Computed values

Sc$_{4}$Bi$_{2}$O (space group I4/mmm, #139) / DFT (r2SCAN) / intermediate principal plasma energy normalized to the largest 1 / flat-surface solar absorptance 56 % / T$_{vis}$ (daylight, 10 nm thick film) 44 % / −ε$_{1}$/ε$_{2}$ at 633 nm 0.00 / optical reflectance for 633 nm light 33 % / reflectance difference between polarizations at 633 nm 0 points
Fe13Pb2 (space group P-1) / DFT (r2SCAN) / intermediate principal plasma energy normalized to the largest 0.94 / flat-surface solar absorptance 37 % / T$_{vis}$ (daylight, 200 nm thick film) 0.00 % / −ε$_{1}$/ε$_{2}$ at 555 nm 0.13 / optical reflectance for 555 nm light 53 % / reflectance difference between polarizations at 555 nm 2 points
PrPd3Sb2 (space group C2/m) / DFT (r2SCAN) / intermediate principal plasma energy normalized to the largest 0.73 / flat-surface solar absorptance 46 % / T$_{vis}$ (daylight, 10 nm thick film) 33 % / −ε$_{1}$/ε$_{2}$ at 633 nm 0.01 / optical reflectance for 633 nm light 48 % / reflectance difference between polarizations at 633 nm 7 points
Na2InBi5 (space group I4/mmm) / DFT (r2SCAN) / intermediate principal plasma energy normalized to the largest 1 / flat-surface solar absorptance 20 % / T$_{vis}$ (daylight, 10 nm thick film) 21 % / −ε$_{1}$/ε$_{2}$ at 532 nm 1.26 / optical reflectance for 532 nm light 76 % / reflectance difference between polarizations at 532 nm 13 points
SnV2O6 (space group P-31m) / DFT (r2SCAN) (remark: only rough, in a semimetal) / intermediate principal plasma energy normalized to the largest 0.71
PaSc (space group P-6m2) / r2SCAN+rVV10 / intermediate principal plasma energy normalized to the largest 1 / flat-surface solar absorptance 28 % / T$_{vis}$ (daylight, 10 nm thick film) 20 % / −ε$_{1}$/ε$_{2}$ at 633 nm 0.78 / optical reflectance for 633 nm light 72 % / reflectance difference between polarizations at 633 nm 9 points
Ca$_{4}$MgSn$_{3}$ (space group I4/mcm, #140) / DFT (r2SCAN) / intermediate principal plasma energy normalized to the largest 0.54 / flat-surface solar absorptance 54 % / T$_{vis}$ (daylight, 10 nm thick film) 23 % / −ε$_{1}$/ε$_{2}$ at 633 nm 0.00 / optical reflectance for 633 nm light 46 % / reflectance difference between polarizations at 633 nm 0 points
HfAs$_{2}$ (space group Pnma, #62) / DFT (r2SCAN) / intermediate principal plasma energy normalized to the largest 0.93 / flat-surface solar absorptance 48 % / T$_{vis}$ (daylight, 10 nm thick film) 20 % / −ε$_{1}$/ε$_{2}$ at 633 nm 0.00 / optical reflectance for 633 nm light 50 % / reflectance difference between polarizations at 633 nm 3 points